Crystal  Symmetry  System  Functional  Remark  Formation enthalpy [eV]
CoTeBr  Pmmn  neutral Br-on-Te antisite, 24-atom cell, from the pure elements  SevenNet-l3i5 (machine-learned potential)  doubtful: it includes the strain energy of another functional's geometry  0.1
N5TaW4  P-6m2  neutral Ta vacancy, 40-atom cell, from the pure elements  r2SCAN  -  0.4
O8Rb  P4/mmm  neutral Li interstitial, 36-atom cell, Rb-rich  rVV10  -  -2.2
ScRu6P4  P-6m2  neutral P vacancy (9-fold site), 33-atom cell, from the pure elements  HSE06  doubtful: it includes the strain energy of another functional's geometry  6.1